Task: estimate the HSE06 result for a (010) slab of orthorhombic Ga5PAs3Sb (#44) (film thickness 8.1 Å).
Answer: calculated band gap 1.3 eV

Q: What does HSE12s give for the (010) surface of Ca2PtAu (Amm2) (7.8 Å film)?
A: The calculated band gap is 0.0 eV.